Calculated properties

GaN(000-1) surface with hydrogen adatoms, reaction SiH2(g) + H* → SiH3* (insertion in a surface bond) at a surface N atom, H on three top atoms in four, 1.05 nm² cell by rev-vdW-DF2//r2SCAN+rVV10 (remark: not checked against measurements) -> barrier height referenced to the adsorbed state 2.79 eV, ΔE‡_rev 3.16 eV
otherwise H-covered 3C-SiC(001)-2×1, reaction SiH4(g) → SiH3* + H* (dissociative adsorption) at the two atoms of one dimer (bare Si and bare Si), 1.52 nm² cell by rev-vdW-DF2//r2SCAN+rVV10 (remark: r2SCAN+rVV10 missed its lab check on barriers) -> barrier height referenced to the adsorbed state 0.17 eV, saddle-point energy relative to the separated reactants -0.27 eV, ΔE‡_rev 2.52 eV, energetic span of the reaction path (largest rise from any state to a later one) 0.17 eV
amorphous InGaZnO4 with 6.9 OH per nm², reaction O-SiH2I* + H2O → O-SiH2(OH)* + HI (co-reactant's ligand exchange; following O-H* + SiH2I2 → O-SiH2I* + HI; the grafted Si is bonded to one O of the surface), 1.16 nm² cell by RPBE//r2SCAN+rVV10 (remark: r2SCAN+rVV10 missed its lab check on barriers; a higher saddle may lie on the way; a lower path may exist; one patch of a glass that a learned potential made) -> activation barrier, largest rise from a minimum to a saddle 1.07 eV
hydroxylated α-Al2O3(0001), with 15.3 bridging OH per nm², reaction O-H* + Ga(NMe2)3 → O-Ga(NMe2)2* + HNMe2 (first ligand exchange), 1.37 nm² cell by HSE06-D3(BJ)//r2SCAN+rVV10 (remark: r2SCAN+rVV10 missed its lab check on barriers; a lower path may exist) -> E_act (adsorbed reactants → TS) 0.66 eV, relative energy of the TS (separated reactants = 0) -1.12 eV
amorphous Si42C10O64 cell representing H-free SiOC with 9 at.% C, reaction Si-O + H2S → Si-SH + H-O of one molecule with one Si-O bond, at the bond with the lowest transition state found by r2SCAN+rVV10 (remark: barely checked against measurements; the glass is a bond-switching model; probably about 0.2 eV too low, to judge by coupled cluster on molecules) -> activation energy Ea from the lowest-energy pre-reaction state at the bond 0.94 eV
Si0.5Ge0.5(100)-(2×1):H (one H per dimer atom), etch step (*Ge)2(*SiH)Ge• + CH2F2(g) → (*Ge)2(*SiH)GeF + CH2F(g) (the dangling bond taking F from CH2F2), 1.22 nm² cell by HSE06-D3(BJ)//r2SCAN+rVV10 with a ωB97M-V cluster correction (remark: r2SCAN+rVV10 missed its lab check on barriers; one random arrangement of the alloy; semilocal DFT tends to lower or remove radicals' barriers) -> E_act (adsorbed reactants → TS) 1.65 eV, relative TS energy (separated reactants = 0) 1.46 eV, backward activation energy Ea,b (adsorbed products as reference) 1.27 eV, effective activation energy Ea,eff (largest rise from any state to any subsequent state, desorption included) 1.65 eV
clean InAs(001) with the β2(2×4) reconstruction, reaction Al(CH3)3(g) → Al(CH3)2* + CH3* (dissociative adsorption; Al(CH3)2 goes to the As atom and CH3 to the In atom) at a threefold atom at the trench's edge and the dimer atom that it bears (bare In and bare As), 2.96 nm² cell by rev-vdW-DF2//r2SCAN+rVV10 (remark: r2SCAN+rVV10 missed its lab check on barriers) -> barrier height referenced to the adsorbed state 0.11 eV, saddle-point energy relative to the separated reactants -0.60 eV, ΔE‡_rev 0.05 eV
(0001)-oriented β-Si3N4 capped with F and NH at respective areal densities of 6.0 and 6.0 per nm², etch step (*N)2(*NH)SiF + HF(g) + NH3(g) → (*N)(*NH)SiF2 + *NH + NH3(g) (HF breaking the Si-N back bond (to *N), with NH3 as the proton's relay), 1.50 nm² cell by RPBE//r2SCAN+rVV10 (remark: r2SCAN+rVV10 missed its lab check on barriers) -> E_act (adsorbed reactants → TS) 1.39 eV, relative TS energy (separated reactants = 0) 0.84 eV
GaAs(001)-c(4×4)α, otherwise clean, reaction H2(g) + Cl* → H* + HCl(g) (exchange with a surface group; the molecule's H atom bonds to the surface group's Cl atom, and the rest of the molecule stays on the surface) at a surface Ga atom, a neighbouring As bears H, the dimer is the middle one of its block, 1.28 nm² cell by HSE06-D3(BJ)//r2SCAN+rVV10 (remark: not checked against measurements) -> barrier height referenced to the adsorbed state 1.62 eV, saddle-point energy relative to the separated reactants 1.51 eV, energy barrier of the reverse surface reaction, from adsorbed products 0.69 eV, Ea,overall incl. desorption (largest energy increase from any state to a later one) 1.62 eV
α-cristobalite SiO2(101) with 4.9 F per nm², ligand transfer F* + Al(C2H5)3 → C2H5* + AlF(C2H5)2, which hands C2H5 to a top Si atom (originally bonded to 3 O and 1 F), 1.63 nm² cell by ωB97M-V//r2SCAN+rVV10 (remark: r2SCAN+rVV10 missed its lab check on barriers; a higher saddle may lie on the way) -> E(TS) − E(adsorbed state) 0.77 eV, transition-state energy vs. reactants at infinite separation 0.07 eV, transition-state energy relative to the adsorbed products 1.53 eV, Ea,overall (largest rise from any state to a later one, incl. desorption) 0.77 eV
otherwise H-terminated Si(110), reaction AsH2C(CH3)3(g) → AsHC(CH3)3* + H* (dissociative adsorption) at two top atoms that face each other across a trough (bare Si and bare Si), 1.25 nm² cell by HSE06-D3(BJ)//r2SCAN+rVV10 (remark: r2SCAN+rVV10 missed its lab check on barriers) -> barrier height with respect to the start of the path 0.40 eV, saddle-point energy relative to the separated reactants -0.80 eV, ΔE‡_rev 2.05 eV
non-crystalline In2O3, reaction In-O + H2 → In-H + H-O of one molecule with one In-O bond, at one 2.13 Å bond picked for a low transition state, with the attacked In bonded to 5 O, and the leaving O to 4 In at angles of 102°, 112° and 141° to the bond by r2SCAN+rVV10 (remark: barely checked against measurements; a learned potential made the glass; other bonds change too; probably about 0.2 eV too low, to judge by coupled cluster on molecules; the search is unsure in glasses with a metal; reducing the cations instead may be far more favourable; next to no barrier is left with zero-point energy) -> activation energy Ea from the lowest-energy pre-reaction state at the bond 0.02 eV
otherwise H-terminated Ge(001)-(2×1), reaction H* + Br* → HBr(g) (recombinative desorption) at neighbouring atoms of two dimers in one row (Ge-H and Sn-Br), 2.56 nm² cell by HSE06-D3(BJ)//r2SCAN+rVV10 (remark: r2SCAN+rVV10 missed its lab check on barriers; no saddle was found) -> activation energy 2.39 eV, Ea,overall incl. desorption (largest energy increase from any state to a later one) 2.39 eV
rutile-TiO2(110), adsorbate-free, reaction H2 → H* + H* (dissociative adsorption), 1.15 nm² cell by rev-vdW-DF2//r2SCAN+rVV10 (remark: r2SCAN+rVV10 missed its lab check on barriers; sensitive to the slab's thickness) -> barrier height referenced to the adsorbed state 0.83 eV, saddle-point energy relative to the separated reactants 0.68 eV, energetic span of the reaction path (largest rise from any state to a later one) 0.83 eV
zinc-blende ZnS(110), with one H2S for each top Zn, a third of them split into SH and H, reaction S-H* + Si2Cl6 → S-Si(SiCl3)Cl2* + HCl (first ligand exchange; SiCl3 = trichlorosilyl), 1.22 nm² cell by HSE06-D3(BJ)//r2SCAN+rVV10 (remark: r2SCAN+rVV10 missed its lab check on barriers; the reference surface relaxed to a lower form) -> barrier height referenced to the adsorbed state 0.60 eV, saddle-point energy relative to the separated reactants -0.03 eV, energy barrier of the reverse surface reaction, from adsorbed products 0.62 eV, Ea,overall incl. desorption (largest energy increase from any state to a later one) 0.60 eV
TiN(111) surface with every next-layer N site taken by O and H bound to one O in three, reaction O-H* + InMe3 → O-InMe2* + CH4 (first ligand exchange), 0.93 nm² cell by r2SCAN+rVV10 (remark: this method missed its lab check on barriers) -> barrier height referenced to the adsorbed state 0.30 eV, saddle-point energy relative to the separated reactants -0.97 eV, energy barrier of the reverse surface reaction, from adsorbed products 1.29 eV